| crystal | system | method | remark | energy relative to the polar orthorhombic Pca2_1 phase [meV per formula unit] |
|---|---|---|---|---|
| tetragonal (P42/nmc) HfO2 with Tm on 12.5% of the cation sites and compensating vacancies on 3.12% of the O sites | stress-free, one quasi-random Hf28Tm4O62 cell | HSE06 on r²SCAN+rVV10 geometries | the same calculation in r2SCAN+rVV10 missed its lab check; the tetragonal cell is distorted, and is tetragonal only on average | -8.8 |
| 6.25 cat.% Al-doped tetragonal (P42/nmc) ZrO$_2$ with charge-compensating vacancies on 1.56% of the oxygen sites and the dopants filling consecutive cation planes perpendicular to the c axis of the polar phase | fully relaxed Zr$_{30}$Al$_2$O$_{63}$ supercell | DFT (PBEsol) | the same calculation in r2SCAN+rVV10 missed its lab check | 5.7 |
| Hf$_{0.5}$Zr$_{0.5}$O$_2$:Al,Gd (P21/c monoclinic), Al on 3.12% and Gd on 3.12% of cation sites, compensating vacancies on 1.56% of O sites | zero stress, one Hf$_{15}$Zr$_{15}$AlGdO$_{63}$ special quasirandom structure (SQS) | DFT-LDA | not checked against measurements | -42.0 |
| tetragonal (P42/nmc) ZrO2 with Y on 3.12% of the cation sites and V on 3.12% of the cation sites | stress-free, one quasi-random Zr30YVO64 cell | r2SCAN meta-GGA | the same calculation in r2SCAN+rVV10 missed its lab check | -1.4 |
| silicon and cerium co-doped tetragonal-phase Hf$_{0.5}$Zr$_{0.5}$O$_2$ (P42/nmc), at 6.25% and 6.25% of cation sites, respectively | zero stress, one Hf$_{14}$Zr$_{14}$Si$_2$Ce$_2$O$_{64}$ special quasirandom structure (SQS) | DFT (PBEsol) | the same calculation in r2SCAN+rVV10 missed its lab check; the tetragonal cell is distorted, and is tetragonal only on average | -61.3 |
| (Mg, Nb) co-doped monoclinic HfO$_2$ (P21/c) with 3.12% Mg and 6.25% Nb on the cation sites | zero stress, one Hf$_{29}$Nb$_2$MgO$_{64}$ special quasirandom structure (SQS) | r²SCAN+rVV10 | not checked against measurements | -42.6 |
| (Mg, Ta):HfO$_2$, antipolar orthorhombic Pbca, Mg/(all cations) = 6.25%, Ta/(all cations) = 12.5% | zero stress, one Hf$_{26}$Ta$_4$Mg$_2$O$_{64}$ special quasirandom structure (SQS) | HSE06 on r²SCAN+rVV10 geometries | not checked against measurements | -5.9 |
| ZrO$_2$:Tm (6.25 cat%) in the monoclinic P21/c phase with compensating V_O on 1.56% of sites | zero stress, one Zr$_{30}$Tm$_2$O$_{63}$ special quasirandom structure (SQS) | HSE06 on r²SCAN+rVV10 geometries | not checked against measurements | -54.4 |
| tetragonal P42/nmc Hf$_{0.5}$Zr$_{0.5}$O$_2$ co-doped with Gd on 12.5% of cation sites and F on 6.25% of anion sites | zero stress, one Hf$_{14}$Zr$_{14}$Gd$_4$O$_{60}$F$_4$ special quasirandom structure (SQS) | r2SCAN meta-GGA | the same calculation in r2SCAN+rVV10 missed its lab check | 33.6 |
| monoclinic (P21/c) ZrO$_2$ with Al on 6.25% of cation sites and H on 3.12% of anion sites | zero stress, one Zr$_{30}$Al$_2$O$_{62}$H$_2$ special quasirandom structure (SQS) | DFT (PBEsol) | not checked against measurements | -39.8 |
| Y-V co-doped Pbcn HfO$_2$ (3.12 cat.% Y, 3.12 cat.% V) | zero stress, one Hf$_{30}$YVO$_{64}$ special quasirandom structure (SQS) | DFT (PBEsol) | not checked against measurements | 49.3 |
| antipolar orthorhombic HfO$_2$ (Pbca) with Y substituting 12.5% of cation sites and 3.12% compensating O-site vacancies, dopants ordered plane by plane into adjacent cation planes perpendicular to the polar phase's c axis | fully relaxed Hf$_{28}$Y$_4$O$_{62}$ supercell | DFT-LDA | not checked against measurements; a more distorted form of the stress-free polar phase is lower | -21.5 |
| vacancy-compensated Sc-doped Hf$_{0.25}$Zr$_{0.75}$O$_2$ in the antipolar Pbca structure, 12.5% Sc on cation sites, 3.12% V_O on O sites | zero stress, one Zr$_{21}$Hf$_7$Sc$_4$O$_{62}$ special quasirandom structure (SQS) | r2SCAN meta-GGA | not checked against measurements | -4.8 |
| tetragonal (P42/nmc) HfO$_2$ with Se on 3.12% of the anion sites | fully relaxed Hf$_{32}$O$_{62}$Se$_2$ supercell | DFT-LDA | the same calculation in r2SCAN+rVV10 missed its lab check; the tetragonal cell is distorted, and is tetragonal only on average | 44.2 |
| antipolar orthorhombic (Pbca) HfO2 with S on 1.56% of the anion sites | stress-free, Hf32O63S cell | r2SCAN meta-GGA | not checked against measurements | -18.1 |
| vacancy-compensated Al-doped Hf$_{0.25}$Zr$_{0.75}$O$_2$ in the antipolar Pbca structure, 6.25% Al on cation sites, 1.56% V_O on O sites | zero stress, one Zr$_{23}$Hf$_7$Al$_2$O$_{63}$ special quasirandom structure (SQS) | DFT-LDA | not checked against measurements | 2.7 |
| monoclinic (P21/c) ZrO2 with N on 3.12% of the anion sites and F on 3.12% of the anion sites | stress-free, Zr32O60N2F2 cell | DFT (PBEsol) | not checked against measurements | -58.6 |
| vacancy-compensated Tb-doped ZrO$_2$ in the antipolar Pbca structure, 12.5% Tb on cation sites, 3.12% V_O on O sites | zero stress, one Zr$_{28}$Tb$_4$O$_{62}$ special quasirandom structure (SQS) | DFT (PBEsol) | not checked against measurements; a more distorted form of the stress-free polar phase is lower | -13.5 |
| lanthanum and vanadium co-doped tetragonal-phase ZrO$_2$ (P42/nmc), at 3.12% and 3.12% of cation sites, respectively | zero stress, one Zr$_{30}$LaVO$_{64}$ special quasirandom structure (SQS) | HSE06 on r²SCAN+rVV10 geometries | the same calculation in r2SCAN+rVV10 missed its lab check | -4.7 |
| antipolar Pbca phase of HfO$_2$ with 6.25% cation-site Al and 3.12% anion-site H substitution | zero stress, one Hf$_{30}$Al$_2$O$_{62}$H$_2$ special quasirandom structure (SQS) | DFT-LDA | not checked against measurements | -3.7 |
| barium and tantalum co-doped tetragonal-phase ZrO$_2$ (P42/nmc), at 3.12% and 6.25% of cation sites, respectively | zero stress, one Zr$_{29}$Ta$_2$BaO$_{64}$ special quasirandom structure (SQS) | DFT-LDA | the same calculation in r2SCAN+rVV10 missed its lab check | 2.4 |
| Si-doped t-Hf$_{0.25}$Zr$_{0.75}$O$_2$ (P42/nmc, 3.12% Si on cation sites) | zero stress, one Zr$_{24}$Hf$_7$SiO$_{64}$ special quasirandom structure (SQS) | DFT (PBEsol) | the same calculation in r2SCAN+rVV10 missed its lab check | -2.9 |
| antipolar Pbca polymorph of Hf$_{0.5}$Zr$_{0.5}$O$_2$ co-substituted with aluminum (3.12% of metal sites) and scandium (3.12% of metal sites) and compensated by oxygen vacancies (1.56% of oxygen sites) | zero stress, one Hf$_{15}$Zr$_{15}$AlScO$_{63}$ special quasirandom structure (SQS) | r²SCAN+rVV10 | not checked against measurements | -13.6 |
| (Ge, Ti) co-doped monoclinic ZrO$_2$ (P21/c) with 6.25% Ge and 6.25% Ti on the cation sites | zero stress, one Zr$_{28}$Ge$_2$Ti$_2$O$_{64}$ special quasirandom structure (SQS) | DFT-LDA | not checked against measurements; the polar phase is strongly distorted | -32.3 |
| yttrium and tungsten co-doped tetragonal-phase ZrO$_2$ (P42/nmc), at 12.5% and 6.25% of cation sites, respectively | zero stress, one Zr$_{26}$Y$_4$W$_2$O$_{64}$ special quasirandom structure (SQS) | DFT-LDA | the same calculation in r2SCAN+rVV10 missed its lab check; the tetragonal cell is distorted, and is tetragonal only on average | -34.6 |
| Pbca-phase ZrO$_2$:La (La on 6.25% of cation sites) with compensating vacancies on 1.56% and further uncompensated vacancies on 3.12% of O sites | zero stress, one Zr$_{30}$La$_2$O$_{61}$ special quasirandom structure (SQS) | HSE06 on r²SCAN+rVV10 geometries | not checked against measurements | -3.2 |
| Mg-Ta co-doped Pbcn Hf$_{0.5}$Zr$_{0.5}$O$_2$ (6.25 cat.% Mg, 12.5 cat.% Ta) | zero stress, one Hf$_{13}$Zr$_{13}$Ta$_4$Mg$_2$O$_{64}$ special quasirandom structure (SQS) | DFT (PBEsol) | not checked against measurements | 56.6 |
| antipolar orthorhombic (Pbca) Hf$_{0.5}$Zr$_{0.5}$O$_2$ with Si on 6.25% of cation sites and uncompensated O vacancies on 1.56% of O sites | zero stress, one Hf$_{15}$Zr$_{15}$Si$_2$O$_{63}$ special quasirandom structure (SQS) | DFT-LDA | not checked against measurements | 14.7 |
| monoclinic (P21/c) ZrO2 with Al on 6.25% of the cation sites and W on 3.12% of the cation sites | stress-free, one quasi-random Zr29Al2WO64 cell | r2SCAN meta-GGA | not checked against measurements | -40.3 |
| non-polar orthorhombic (Pbcn) HfO2 with Sr on 6.25% of the cation sites and Mo on 6.25% of the cation sites | stress-free, one quasi-random Hf28Sr2Mo2O64 cell | DFT (PBEsol) | not checked against measurements | 32.8 |
| Ti-substituted Pbca Hf$_{0.25}$Zr$_{0.75}$O$_2$ (antipolar orthorhombic), Ti/(all cations) = 6.25% | zero stress, one Zr$_{23}$Hf$_7$Ti$_2$O$_{64}$ special quasirandom structure (SQS) | HSE06 on r²SCAN+rVV10 geometries | not checked against measurements | -3.6 |
| non-polar orthorhombic (Pbcn) Hf0.5Zr0.5O2 with Sc on 12.5% of the cation sites and Mo on 6.25% of the cation sites | stress-free, one quasi-random Hf13Zr13Sc4Mo2O64 cell | HSE06 on r²SCAN+rVV10 geometries | not checked against measurements | -14.1 |